DFT results

AgCoCr4Se8 (silver cobalt chromium selenide) (F-43m, #216)
functional: r²SCAN
Ag-4d N(EF) per eV per Ag atom: 0.27
Co-3d N(EF) per eV per Co atom: 1.00
Cr-3d N(EF) per eV per Cr atom: 0.27
Se-4p N(EF) per eV per Se atom: 0.46

Ga2HfF6 (gallium hafnium fluoride) (P-3m1, #164)
functional: r2SCAN+rVV10
theoretical energy gap: 2.09 eV